When a neutral Y-site vacancy (site 1 of 3) in Y5PdAl4 (space group P4/mmm) (40-atom simulation cell) is calculated with r2SCAN, the density of states within about 0.4 eV of the Fermi level is 0.521 states/eV per atom.

When Pb substituting for Mg in BaCa2Mg2Sn2 (space group R-3m) (1 in 8) is calculated with r2SCAN, the lattice constant a is 5.138 Å, the lattice constant c is 28.95 Å, the mean distance from the doped site to its 6 nearest neighbours is 3.194 Å and the change in volume per atom is 1.252 %.

We ran HSE06 on Sr4Sb2O (space group I4mm) and found that its computed band gap is 1.59 eV.

When Ba3Si2As4(001) (space group C2/c) (film thickness 12.9 Å) is calculated with r2SCAN, the electron affinity is 2.77 eV.

We ran PET-OMat-S (machine-learned potential) on FeCo3 (space group I4/mmm) and found that its volume is 11.1 Å³ per atom.

When ordered Sc2In0.5Al0.5 (space group P-6m2) is calculated with PBEsol, the volume is 21.5 Å³ per atom.

When a Sb-for-Zr substitution in ordered Zr0.5Ti0.5Te2 (space group P2/m) (1 in every 4 substituted) is calculated with SevenNet-l3i5 (machine-learned potential) (remark: doubtful: it includes the strain energy of another functional's geometry), the substitution energy is 2.56 eV.

We ran PBEsol on Hf2CrB6(10-10) (space group P6/mmm) (film thickness 9.2 Å) and found that its work function is 4.47 eV.

We ran r2SCAN on C substituting for N in Hf2InN (space group R-3m) (1 in 7) and found that its density of states within about 0.4 eV of the Fermi level is 0.354 states/eV per atom.

We ran r2SCAN on a P-for-O substitution (site 7 of 8) in AgNb3O8 (space group Cm) (1 in every 24 substituted) and found that its computed widest gap near the Fermi level is 0.682 eV and its computed gap between filled and empty levels is 0.487 eV.

We ran r2SCAN on MgN6 (space group Fddd) and found that its Poisson's ratio (Hill average) is 0.278, its longitudinal speed of sound in a polycrystal is 4.063 km/s, its transverse speed of sound in a polycrystal is 2.254 km/s and its elastic Debye temperature is 294.4 K.

We ran HSE06 on a neutral I-site vacancy (next to 3 In, 1 Rb and 2 Tl) in RbTlIn2I4 (space group P2/m) (32-atom simulation cell) and found that its computed widest gap near the Fermi level is 1.594 eV, its computed gap between filled and empty levels is 0.734 eV, its net spin moment of the cell is 1 μB and its largest spin moment on one atom is 0.148 μB.